Task: estimate the MACE-MPA-0+D3(BJ) (machine-learned potential) result for the neutral point defect Vac_O (3-fold site) in Zr3GeO8 [I-42m, No. 121] (relative to the pure elements, supercell of 24 atoms).
Answer: E_form 5.02 eV